Calculations on scandium replacing silicon neighboring vanadium replacing silicon in 4H-carborundum (4H polytype, charge +1, spin 1/2, on the quasi-cubic site of Si and the quasi-cubic site of Si, about C1 symmetry, nucleus: Si with 4 C at 1.86 to 1.88 Å, 1.86 Å from the atom with the most spin, mean of 2 alike) with hybrid DFT (HSE06) yield a site spin magnetisation (Voronoi-cell integration) of 0.003 electrons, a s contribution to the site's PAW-sphere spin magnetisation of -0.003 electrons, a spin-up minus spin-down p occupation in the atom's PAW sphere of -0.006 electrons and a d-orbital spin population in the atom's PAW sphere of 0.010 electrons. With PBEsol on HSE06 geometries, we obtain for fluorine replacing oxygen neighboring lanthanum replacing hafnium in m-hafnium dioxide (charge +1, spin 1/2, on the O site with 3 Hf at a mean 2.08 Å, about C1 symmetry, nucleus: Hf with 7 O at 2.03 to 2.23 Å, 3.11 Å from the atom with the most spin) a site spin magnetisation (Voronoi-cell integration) of -0.003 electrons.